formula	symmetry	system	method	E_vac − E_VBM [eV]
rhombohedral AlB3N4	R3m, No. 160	(11-20) surface plane, slab thickness = 4.0 Å	BEEF-vdW	5.6